Computed values

Crystal, Symmetry, Method, Permittivity at 633 nm (ε1), Permittivity at 633 nm (ε2)
Ru3Ir7, C2/m, r²SCAN, -24, 42